Computed values

We ran rev-vdW-DF2 on the band of the antisymmetric C-H stretch of CH3 bonded to C (2 modes per cell) at the reacting site after the step N-Hf(NH2)(NEtMe)2* + NH3 → N-Hf(NH2)2(NEtMe)* + HNEtMe (earlier: Hf(NEtMe)4 binds at N-H and loses NEtMe as HNEtMe, then NH3 replaces the grafted group's NEtMe with NH2, releasing HNEtMe) on β-Si3N4(0001) (NH2: 6.0 nm⁻², NH: 6.0 nm⁻²) (computational cell 1.5 nm² in area) (remark: such values missed their lab check in r2SCAN+rVV10; the product may have lower forms) and found that its intensity-weighted band centre (harmonic) is 3005 1/cm. We ran PBEsol (partly with r2SCAN force constants) + T-matrix and Boltzmann transport on Fe on C's site in 3C-SiC in F-43m (charge +3, 3 unpaired electrons, Fe relaxed off the site, like an interstitial beside a vacancy, no free-carrier scattering, 1e20 defects/cm³) (remark: the same calculation in r2SCAN missed its lab check on dopants that give free carriers; the defect's scattering is probably a little low; leaves out scattering by the defect's spin or reorientation; may not be converged in the phonon mesh; from a small supercell, whose images affect the defect strongly) and found that its lattice thermal conductivity at 300 K with a boundary scattering length of 20 nm is 24.7 W/(m·K), its lattice thermal conductivity at 300 K with a boundary scattering length of 100 nm is 45.4 W/(m·K) and its lattice thermal conductivity at 300 K with a boundary scattering length of 1000 nm is 69.2 W/(m·K). We ran BEEF-vdW on rescaled rev-vdW-DF2 geometries on substitutional Ta on the Ti site 1.0 Å below the Si-terminated C49-TiSi2(021) surface (lattice parameters a < c < b) (remark: the same calculation in rev-vdW-DF2 missed its lab check on pure metals; the real surface would probably be partly covered by its own adatoms) and found that its Ta_Ti defect formation energy with chemical potentials from solid Ta and solid Ti is 0.48 eV and its E_segr from a like site at 4.5 Å depth to this site (negative if exothermic) is -0.07 eV. We ran HSE06 on a Bi-for-Ga substitution in β-Ga2O3 (on Ga bonded to 6 O at 2.00 Å on average, magnetization 0 μB per cell at charge +2 and 1 μB per cell at charge +1) (remark: such energies were too low in their lab check) and found that its vertical emission energy for radiative electron capture at charge state +2 is 0.95 eV and its E_abs for electron photoemission to the conduction band from q = +1 (vertical) is 3.37 eV. We ran HSE06 on an Au-for-Ga substitution in hexagonal GaN (charge 0, spin 1, about Cs symmetry, nucleus: Ga with 4 N at 1.93 to 1.95 Å, 3.32 Å from the atom with the most spin, mean of 2 alike) (remark: the ground state is unsure) and found that its site spin magnetisation (Voronoi-cell integration) is -0.001 electrons, its net s-electron spin within the atom's projector augmented-wave sphere is -0.003 electrons, its net p-electron spin within the atom's projector augmented-wave sphere is -0.005 electrons and its d-orbital spin population in the atom's PAW sphere is 0.006 electrons. When aqueous-phase Si-N cleavage by HF + H3PO4 in Si(NH2)F2-N(SiH3)2 (SiN cluster model) (microsolvated by 3 additional H2O, c(preassociated etchant) = 1 mol/L, associative path) is calculated with PBE0-D3(BJ)/SMD//B3LYP-D4 (remark: this method missed its lab check; in ωB97M-V/SMD it lies below a neighboring minimum, so is no barrier from that side), the Gibbs free energy change at 25 °C from the separated reactants to the third transition state (2 H transfers) is -43.7 kJ/mol. We ran ωB97M-V/C-PCM//B3LYP-D4 on the aqueous cleavage of the Sn-O bond of Sn(OH)2F-OSn(OH)3 (a cluster model of SnO2) by OH⁻ (3 further explicit waters, etchant at 1 mol/L, hydrolysis) (remark: this method missed its lab check; the metal has fewer neighbors than in many solids, so may react far more easily than its film; the metal may hold too few waters; ωB97M-V's barriers on metals are below measured ones; forms with a further bridge, which can be much lower, were left out) and found that its overall free-energy barrier ΔG‡ (25 °C, largest climb from the reactants or any earlier minimum) is 46.7 kJ/mol. We ran rev-vdW-DF2 on SiH2CH3 adsorbed on Ni/Si-terminated NiSi(111) precovered with 1.3 iPr-amd per nm² (1.54 nm² cell, iPr-amd: N,N'-diisopropylacetamidinate) and found that its shortest bond from adsorbate Si to surface Si is 2.36 Å, its C–H bond length in the adsorbate is 1.10 Å, its C–Si bond length in the adsorbate is 1.89 Å and its Si–H bond length in the adsorbate is 1.50 Å. We ran r2SCAN on an O atom (bonded to 1 In and 2 Ga; to 1 In, 2 Ga and 1 Zn without the defect; 3.34 Å from the defect) at interstitial H (charge -1; as a hydroxyl; nearest metals In at 2.6 Å, In at 2.7 Å, In at 2.7 Å, In at 2.8 Å and In at 2.9 Å) in amorphous 2:3:1 indium-gallium-zinc oxide (remark: such values missed their lab check; a learned potential made the glass; it may ionize in a larger cell; metals trap two of the electrons, and in HSE06 such forms are almost never as stable as charge +1; includes a lasting rearrangement of the glass) and found that its ¹⁷O quadrupole coupling constant (C_Q) is 4.95 MHz and its quadrupolar asymmetry parameter η_Q is 0.67. When a Pt-for-Al substitution in ordered In0.5Al0.5P in No. 115 is calculated with HSE06, the emission linewidth at 300 K for electron capture by the 0 charge state is 0.26 eV. When Au on Al's site in wurtzite AlN in P63mc (charge -1, spin 1/2, about C3v symmetry, nucleus: N with 3 Al at 1.81 to 1.84 Å and 1 Au at 2.20 Å, 2.2 Å from the atom with the most spin, mean of 3 alike) is calculated with r2SCAN on HSE06 geometries, the C_Q(¹⁴N) is 1.66 MHz and the site spin magnetisation (Voronoi-cell integration) is 0.063 electrons. We ran r2SCAN+rVV10 on the etch step (*Ge)(*GeH)2GeCl + Cl2(g) → (*Ge)(*GeH)GeCl2 + *GeHCl (Cl2 breaking the Ge-Ge chain bond) on Ge(110):H (1 H per top Ge) (simulation box with 1.36 nm² in-plane area) (remark: not checked against measurements; a ligand bridges two atoms, which the equation doesn't show; other bonds change too) and found that its energy change on forming the product from the separated reactants is -0.83 eV. When HCN adsorbed on Al/Ru-terminated RuAl(110) is calculated with detailed balance with unit sticking on RPBE//rev-vdW-DF2 (remark: the same calculation in rev-vdW-DF2 missed its lab check on binding energies), the log10(k_d/s⁻¹) for desorption at 200 °C is 1.9, the log10(k_d/s⁻¹) for desorption at 300 °C is 4.6 and the log10(k_d/s⁻¹) for desorption at 400 °C is 6.4. We ran LAK ΔSCF on r2SCAN geometries on an O atom (of a hydroxyl; neighbours In at 2.26 Å (which has 5 O), In at 2.26 Å (6 O), In at 2.30 Å (5 O); H at 1.020 Å; 1.02 Å from the defect) at interstitial H (charge +1; as a hydroxyl; nearest metals In at 2.6 Å, In at 2.6 Å, In at 2.6 Å, In at 2.8 Å and Zn at 2.8 Å) in amorphous In-Zn oxide (In:Zn = 5:1) (remark: a learned potential made the glass; includes a lasting rearrangement of the glass; without the cell's charged background, about 0.2 eV higher per unit of positive charge) and found that its O 1s binding energy relative to the average for oxygen in the defect-free film is 1.12 eV. We ran PBEsol on the band of the bend of OH bonded to In and Zn (the lower in wavenumber of 2 such; one mode per cell) at the reacting site before the step O-H* + O-SiH2(NHtBu)* → (O)2SiH2* + tBuNH2 (earlier: SiH2(NHtBu)2 binds at O-H and loses NHtBu as tBuNH2) on amorphous InGaZnO4 with 6.9 OH per nm² (1.2 nm² cell) (remark: not checked against measurements; one small patch, and a learned potential made the glass; less sure, as it couples to atoms that were held; rough, from few k-points) and found that its infrared band strength per cell, summed over the two in-plane axes is 110 km/mol. We ran r2SCAN+rVV10 on a substrate-free Hf0.5Zr0.5O2 film with a thickness of 3 cation layers, cut parallel to the (100) plane of the polar Pca21 crystal (P ∥ c, alternating Hf/Zr planes, unpassivated) (remark: not checked against measurements; it may have no barrier to the lower form; only metastable) and found that its cation sublattice layer spacing L1–L2 (L1 at the positive face of the polarization P) is 2.676 Å and its cation sublattice layer spacing L2–L3 (L1 at the positive face of the polarization P) is 2.606 Å.